Q: What does r²SCAN give for Ti2MoCu (space group P4/nmm) (remark: the magnetic order is undecided)?
A: The largest atomic moment is 0.32 μB, the magnetisation is 0.08 T, the size of the spin polarisation at Fermi level is 10 % and the lead of parallel spins over the best other order is 0.0 meV per magnetic atom.

Q: What does HSE give for triclinic CrWO4 (space group P-1)?
A: The largest atomic moment is 2.40 μB, the magnetisation is 0.00 T and the lead of parallel spins over the best other order is -33 meV per magnetic atom.